Relaxed structures from a DFT study of the aqueous half-reaction [WOF(OH)3]⁻ + H2O + e⁻ ⇌ [WF(OH)5]²⁻

They can include metastable forms and fragments. Learned potentials proposed many of the starting structures.

A dissolved species (1 F, 3 H, 4 O and 1 W atoms, charge -2, triplet), relaxed in B3LYP-D4 in a continuum of water:
9
pbc="F F F"
W 0.162 -0.482 0.041
F 1.209 -2.003 1.09
O 0.325 -1.573 -1.43
O 1.731 0.733 0.284
O -1.465 -0.854 1.145
O -0.93 1.154 -0.64
H 1.631 1.597 -0.15
H -2.23 -0.311 0.889
H -0.433 1.74 -1.228

A dissolved species (1 F, 5 H, 5 O and 1 W atoms, charge -2, triplet), relaxed in B3LYP-D4 in a continuum of water:
12
pbc="F F F"
W -0.613 0.359 0.541
F -0.995 -0.715 2.314
O -1.707 -1.029 -0.465
O 1.043 -1.391 -0.053
O -0.149 1.35 -1.261
O -1.853 1.652 0.992
O 1.111 1.022 1.39
H 0.528 0.875 -1.765
H 1.628 1.59 0.798
H 0.819 -1.828 -0.89
H 1.934 -1.029 -0.185
H -1.746 -0.855 -1.418

A dissolved species (1 F, 5 H, 5 O and 1 W atoms, charge -2, triplet), relaxed in B3LYP-D4 in a continuum of water:
12
pbc="F F F"
W -0.158 0.011 0.172
F -1.221 -0.69 1.773
O -1.892 0.828 -0.698
O -0.582 -1.758 -0.72
O 1.569 -0.78 1.076
O 0.02 1.744 1.204
O 0.965 0.651 -1.355
H -2.341 0.199 -1.282
H 0.042 -2.466 -0.498
H 2.367 -0.607 0.556
H 0.774 1.757 1.814
H 0.458 1.111 -2.042

A dissolved species (1 F, 1 H, 3 O and 1 W atoms, charge -2, singlet), relaxed in B3LYP-D4 in a continuum of water:
6
pbc="F F F"
W 0.473 0.139 -0.195
F 0.842 -1.816 0.196
O -1.265 -0.505 0.645
O 1.764 0.151 -1.432
O 0.138 1.855 0.106
H -1.953 0.175 0.68

A dissolved species with 12 outer waters (1 F, 29 H, 17 O and 1 W atoms, charge -2, triplet), relaxed in B3LYP-D4 in a continuum of water:
48
pbc="F F F"
W -0.334 -0.228 -2.074
F 1.655 -0.07 -2.572
O 0.158 -0.136 -0.04
O -0.839 -0.299 -4.143
O -2.281 -0.357 -1.675
O -0.036 -2.222 -2.028
O -0.356 1.801 -2.199
H 0.437 -0.988 0.324
H -0.438 0.436 -4.632
H -2.525 -0.3 -0.728
H -0.082 -2.629 -2.911
H -0.16 2.313 -1.387
O -0.653 1.602 3.62
H -0.604 1.8 4.569
H -1.362 2.174 3.281
O 3.323 -3.026 -1.04
H 2.644 -3.413 -0.436
H 4.163 -3.149 -0.574
O 2.991 -0.212 1.906
H 2.532 0.658 1.997
H 3.721 -0.174 2.542
O -0.276 -2.702 -5.004
H -0.506 -1.75 -4.743
H -1.123 -3.111 -5.233
O 1.608 2.165 2.146
H 0.844 1.979 2.743
H 2.129 2.842 2.605
O 1.189 -2.204 2.566
H 1.815 -1.474 2.347
H 0.31 -1.778 2.682
O 0.25 2.735 -4.601
H 0.012 2.436 -3.674
H -0.574 3.09 -4.964
O -0.007 3.367 0.16
H 0.602 2.952 0.808
H -0.904 3.181 0.51
O -1.303 -0.994 2.956
H -1.758 -1.415 3.701
H -1.074 -0.088 3.272
O -3.164 -0.04 1.05
H -2.99 0.924 1.09
H -2.527 -0.433 1.685
O -2.646 2.75 0.994
H -2.94 3.219 1.791
H -3.212 3.095 0.285
O 1.368 -4.062 0.618
H 1.267 -3.391 1.346
H 1.654 -4.874 1.062

A dissolved species with 12 outer waters (1 F, 29 H, 17 O and 1 W atoms, charge -2, triplet), relaxed in B3LYP-D4 in a continuum of water:
48
pbc="F F F"
W 0.108 -0.727 0.096
F 1.897 0.192 0.474
O 0.086 -1.208 2.062
O 0.365 -0.214 -1.848
O -1.668 -1.559 -0.24
O 1.108 -2.535 -0.313
O -0.85 1.113 0.516
H -0.345 -0.562 2.643
H -0.262 0.454 -2.207
H -1.658 -2.534 -0.298
H 1.38 -2.611 -1.242
H -1.75 1.155 0.161
O 0.92 -2.311 -3.426
H 0.653 -1.516 -2.889
H 0.146 -2.892 -3.406
O 2.372 -3.913 1.63
H 1.992 -3.399 0.868
H 1.598 -4.014 2.217
O -0.825 -4.376 0.082
H -0.064 -3.771 -0.136
H -0.836 -4.34 1.059
O 1.986 1.763 2.666
H 1.04 1.726 2.94
H 2.015 1.183 1.871
O -1.652 1.407 -2.955
H -2.343 1.035 -2.36
H -1.601 2.364 -2.733
O 0.481 3.177 -0.558
H 0.005 2.408 -0.133
H 0.97 3.626 0.166
O 2.018 4.241 1.531
H 2.046 3.367 2.003
H 1.545 4.835 2.133
O -0.258 -3.737 2.805
H -0.655 -3.784 3.687
H -0.17 -2.762 2.594
O -3.421 0.206 -1.18
H -4.228 -0.193 -1.538
H -2.863 -0.553 -0.852
O -0.751 1.585 3.091
H -1.222 2.397 3.326
H -0.874 1.47 2.096
O -1.309 4.115 -2.303
H -0.644 3.884 -1.598
H -2.062 4.494 -1.826
O 2.811 0.634 -2.69
H 1.925 0.321 -2.372
H 2.847 0.355 -3.616
